First-principles data

Task: estimate the HSE06 hybrid DFT result for the Pd_{Ti} defect in osbornite (TiN) (Pd doping level: 6.25%).
Answer: average DOS within approximately ±0.4 eV of the Fermi level 0.350 states/eV per atom

Task: estimate the r2SCAN meta-GGA result for the Cu_{Pd} defect in Pd3Se8 (R-3) (1 out of 9).
Answer: average DOS within approximately ±0.4 eV of the Fermi level 0.532 states/eV per atom